Simulation summary

Q: What does r²SCAN give for largely disordered IrLu on a-HfO2, with 2 interfacial O atoms per nm² (remark: a learned potential made the glass; this method failed its lab check)?
A: The effective work function is 3.664 eV.

Task: estimate the r²SCAN result for Ag3Ir on a-HfO2 (remark: a learned potential made the glass; this method failed a lab check: effective work function on HfO₂).
Answer: effective work function 4.171 eV

Q: What does r²SCAN give for AgNi on a-Al2O3 (remark: a learned potential made the glass; this method failed a lab check: effective work function on HfO₂)?
A: The effective work function is 4.055 eV.

Task: estimate the r²SCAN result for crystalline TiAlN2 on a-Al2O3, with 2 interfacial O atoms per nm² (remark: a learned potential made the glass; this method failed its lab check).
Answer: effective work function 4.022 eV